compound & symmetry & system & method & mean distance to the nearest neighbour [Å] & shortest distance from Te to its first shell of neighbours [Å] & longest distance from Te to its first shell of neighbours [Å] \\
\hline
Sb2Se2Te & R-3m & +3% biaxial strain in the (0001) plane, other dimensions held & PBE+D3(BJ) & 2.917 & 3.174 & 3.174 \\